| compound | method | result |
|---|---|---|
| interface of Ga0.8125Al0.1875N with Al0.8125In0.1875N grown on Ga0.8125Al0.1875N(0001) | HSE06+SOC | conduction band discontinuity ΔE_c (positive if higher in the second layer) 0.0777 eV; computed energy gap of the first layer 3.60 eV |
| interface of AlSb0.75P0.25 with AlSb grown on GaSb(001) | HSE06+SOC | conduction band discontinuity ΔE_c (positive if higher in the second layer) 0.369 eV; valence band discontinuity ΔE_v (positive if higher in the first layer) -0.101 eV; computed energy gap of the first layer 1.19 eV; computed energy gap of the second layer 1.46 eV |